First-principles data

hybrid DFT (HSE06) gives AuGaGeSe4 in I-4 an effective mass of electrons of 0.15 m_0.
PET-MAD-S 1.6 (machine-learned potential) gives As1 K1 S3 in Immm, #71 a lowest Γ-point phonon frequency excluding acoustic modes (imaginary reported as negative) of -45.57 cm^-1.
HSE06+D3(BJ) predicts that Mn1 O4 Pd1 in C2/m, #12 has a magnetization M of 0.50 μB per atom.
hybrid DFT (HSE06) gives Na3 Te4 V1 in R3m, #160 (4.5 GPa) a volume of 26.3 Å^3/atom.
MACE-MPA-0 (machine-learned potential) predicts that Sn5GeSi4 in Cm has a Voigt–Reuss–Hill shear modulus of 22.37 GPa, an E_Hill of 59.68 GPa, a νH of 0.334, an empirical Vickers hardness estimate of 3.378 GPa, a longitudinal wave velocity of the polycrystalline aggregate of 4.366 km s⁻¹ and a vt (polycrystal) of 2.180 km s⁻¹.
DFT (r2SCAN) gives Ag1 Cu1 O4 Sc2 in C2/m, #12 (3 GPa) a hole effective mass (harmonic mean over directions) of 1.312 m_0.
vdW-DF-cx gives Ag1 Cu2 In1 Se4 Ti1 in P-42m, #111 a calculated Eg^dir of 1.411 eV.
DFT (r2SCAN) gives NiAl4 in I4/m (+1.2% biaxial strain in the (001) plane) a volume of 14.4 Å^3/atom.
GAM gives Au5Cu3 in P4/mmm (remark: doubtful: it relaxed to a cell whose proportions differ from the given one's by over 8%) a volume of 16.5 Å^3/atom.
OFR2 predicts that F1 Mn1 O1 in P4_12_12, #92 (remark: not the ground state) has a calculated band-gap energy of 0.15 eV.
DFT (PBEsol) gives Ba2NiAg3Si2 in P3m1 (at 2 GPa) a volume of 22.3 Å^3/atom.
DFT (r2SCAN) predicts that C3 P2 Ta5 in R-3m, #166 (-1.5% [0001] uniaxial strain) has an electronic density of states near the Fermi level (within about 0.2 eV) of 0.265 states/eV per atom, an E(ε) − E(0) of 3.125 meV per atom and a uniaxial stress (tension positive) of -5.154 GPa.
DFT (PBEsol) gives Ni2 Sn1 Y2 in Immm, #71 (keeping the Y2Ni2Al lattice) an electronic density of states near the Fermi level (within about 0.2 eV) of 0.770 states/eV per atom.
DFT (PBEsol) predicts that Co6 Mn5 Si1 in Immm, #71 ((001) plane strained biaxially by +4.5%, remaining dimensions unchanged) has a mean nearest-neighbour (NN) spacing of 2.450 Å, a shortest bond length from Si to its first coordination sphere of 2.439 Å and a longest Si–neighbour distance in the first coordination sphere of 2.521 Å.
PBEsol+U predicts that F6 Ni1 Pt1 in R-3, #148 has a magnetization M of 0.25 μB per atom. As measured, it has a saturation moment per atom of 0.136 μB (LiSbF6 type, 4.2 K, magnetization vs 1/H).
SevenNet-l3i5 (machine-learned potential) predicts that Mn4 N3 in I4/mmm, #139 has a compression modulus of 145 GPa.
DFT (LDA) predicts that barium chromate(VI) in I4_1/a, #88 (remark: doubtful: the result may have an error that comes from the set-up or the analysis) has an effective mass of electrons of 2.35 m_0.
DFT (LDA) predicts that Rh1 Ti1 in P4/mmm, #123 has an electronic density of states near the Fermi level (within about 0.2 eV) of 1.226 states/eV per atom and an average band velocity magnitude at EF of 3.578 10⁵ m/s.
hybrid DFT (HSE06) predicts that hexagonal La2O3 in P-3m1 (+5.4% shear strain between [11-20] and [1-100]) has a mean nearest-neighbour (NN) spacing of 2.414 Å, a shortest bond length from La to its first coordination sphere of 2.355 Å and a longest La–neighbour distance in the first coordination sphere of 2.801 Å.
PET-OMat-S+D3(BJ) (machine-learned potential) gives Ge2 S6 Se4 Sn3 in P3m1, #156 (remark: without LO-TO splitting) a maximum zone-center phonon frequency (no LO-TO splitting) of 354 cm^-1.
rev-vdW-DF2 gives Hf2Ti2SnS10 in C2/m (at 2 GPa) a volume of 20.0 Å^3/atom.
PET-OMAD-S (machine-learned potential) predicts that Ba4 Ge3 O12 Sn1 in P1, #1 has a volume of 17.2 Å^3/atom.
DFT (PBEsol) gives Al3 B1 N4 in Imm2, #44 a volume of 9.4 Å^3/atom.
MACE-MPA-0 (machine-learned potential) gives Hf4 Ni2 Pd1 Pt1 Si4 in Pm, #6 a heat of formation of -0.80 eV atom⁻¹.